rutile RuO2, F_O, 1 of 16 replaced by GGA-PBEsol -> DOS within ~0.4 eV of EF 0.618 states/eV per atom
HfZrMo4 (space group F-43m), vanadium replacing Hf, 1 of 4 replaced by GGA-PBE -> DOS within ~0.4 eV of EF 0.688 states/eV per atom
BaSrRu2O6 (space group Imm2) by GGA-PBE -> DOS within ~0.4 eV of EF 0.493 states/eV per atom, spin polarization near EF -24.64 %, largest local spin magnetic moment μ_spin 1.031 μB
HfZr4 (space group P-6m2) by LDA -> DOS within ~0.4 eV of EF 1.188 states/eV per atom
alpha-Al, V_Al^{0}, 27-atom supercell by r²SCAN (remark: doubtful) -> DOS within ~0.4 eV of EF 0.324 states/eV per atom
In4BiP3 (space group I4mm) by GGA-PBE (remark: doubtful) -> DOS within ~0.4 eV of EF 0.319 states/eV per atom
HfCoNiSi2 (space group I-4m2), neutral Ni-on-Co antisite, 25-atom cell by r²SCAN -> DOS within ~0.4 eV of EF 0.414 states/eV per atom, spin polarization near EF -4.33 %, total magnetic moment per cell 5.414 μB, largest local spin magnetic moment μ_spin 0.960 μB
Pt3SSe3Te2 (space group P3m1), Sb_Se (site 3 of 3), 1 of 12 replaced by PBE+D3(BJ) -> DOS within ~0.4 eV of EF 0.331 states/eV per atom
Si4C (space group I-4m2) by r²SCAN -> DOS within ~0.4 eV of EF 0.074 states/eV per atom
NbSi2C3 (space group P3m1) by RPBE -> DOS within ~0.4 eV of EF 0.364 states/eV per atom
ZrMoS4 (space group P-6m2), Ti substituting for Zr, 1 in 4 by GFN1-xTB (tight binding) (remark: doubtful: it relaxed to a cell whose proportions differ from the given one's by over 8%) -> DOS within ~0.4 eV of EF 0.364 states/eV per atom
δ-WN by AM05 -> DOS within ~0.4 eV of EF 0.525 states/eV per atom
InAl4 (space group I4/mmm) by LDA (remark: doubtful: the k-mesh, or the interpolation on it, may be too coarse) -> DOS within ~0.4 eV of EF 0.444 states/eV per atom
Ti2CN (space group R-3m), N_C^{0}, 28-atom supercell by GGA-PBE -> DOS within ~0.4 eV of EF 0.335 states/eV per atom
Ru2IrAg (space group Pmmm), Pd_Ru, 6.25% Pd doping by GGA-PBE -> DOS within ~0.4 eV of EF 1.189 states/eV per atom
LiMnAs (space group P4/nmm), Cu_Li, 1 of 8 replaced by GGA-PBEsol -> DOS within ~0.4 eV of EF 0.244 states/eV per atom, total magnetic moment per cell 0.000 μB, largest local spin magnetic moment μ_spin 3.342 μB
PtHg4 (space group Im-3m), H_i^{0}, 25-atom supercell by TPSS -> DOS within ~0.4 eV of EF 0.209 states/eV per atom
Ir7Pt (space group Cmmm), V_Ir^{0} (site 3 of 4), 32-atom supercell by GGA-PBEsol -> DOS within ~0.4 eV of EF 1.036 states/eV per atom
Tc (space group Fm-3m), Ru_Tc, 1 of 27 replaced by GGA-PBEsol -> DOS within ~0.4 eV of EF 1.087 states/eV per atom
CoNiSi4 (space group R-3m), neutral Si-on-Ni antisite, 24-atom cell by RPBE -> DOS within ~0.4 eV of EF 0.265 states/eV per atom
Mn2P (space group P-62m) by GGA-PBE -> DOS within ~0.4 eV of EF 0.859 states/eV per atom, spin polarization near EF 27.19 %, largest local spin magnetic moment μ_spin 2.604 μB [experiment: ordered moment = 0.02 μB (hexagonal, for Mn, 4.2 K, Mn I site)]
D019 Mg3Al by GGA-PBEsol (remark: doubtful) -> DOS within ~0.4 eV of EF 0.445 states/eV per atom, ΔE_mix vs. P63/mmc Mg and P63/mmc Al 7.398 meV atom⁻¹
Si2CGe (space group P-4m2) by GGA-PBEsol -> DOS within ~0.4 eV of EF 0.144 states/eV per atom
AlCu (space group R-3m), Sn_Al, 1 of 16 replaced by GGA-PBE -> DOS within ~0.4 eV of EF 0.329 states/eV per atom